Computed values

compound; space group; functional; remark; electron effective mass m* [m_e]; experimental value
rhombohedral Ba₂AuP; R3̄m; GGA-PBEsol; -; 0.25; -
monoclinic NaCP; Cc; r²SCAN; -; 0.75; -
GeHfO4; C2221; TASK; -; 0.85; -
BaAlInSe2Te2; Ama2; GGA-PBEsol; doubtful; 0.39; -
tetragonal Ca₃SbBr₂Cl; P4/mmm; MGGAC; -; 0.44; -
BeZnCd2SeTe3; Amm2; r²SCAN; -; 0.13; -
orthorhombic SrAl₂S₂Se₂; Cccm; SG4; -; 0.25; -
orthorhombic ordered In₀.₆Ga₀.₄As; Imm2; r²SCAN; doubtful: the gap is so narrow that the bands may be inverted; 0.02; In0.6Ga0.4As (alloy, F-43m): electron mass = 0.038 m_e (300 K, n-type, n = 1e18 to 1e19 cm-3, infrared reflectivity)